{"compound": "Ta2MoSi2C5", "space_group": "P3m1", "system": "P3m1 order with 21% unlike pairs", "method": "rMS-RPBEl", "remark": "doubtful: it includes the strain energy of another functional's geometry", "energy difference ΔE with respect to the P3m1 arrangement having 43% dissimilar-atom pairs [meV atom⁻¹]": -25.60}